First-principles data

Q: What does HSE06 give for scandium replacing tungsten in hexagonal WC (1 in every 18 substituted)?
A: The density of states within about 0.4 eV of the Fermi level is 0.215 states/eV per atom.

Q: What does PBEsol give for a neutral Ag-on-Co antisite in Co2AgAl4 [R-3m] (28-atom cell)?
A: The density of states within about 0.4 eV of the Fermi level is 0.588 states/eV per atom, the spin polarisation near the Fermi level is -7.86 %, the net spin moment of the cell is 1.797 μB and the largest spin moment on one atom is 0.526 μB.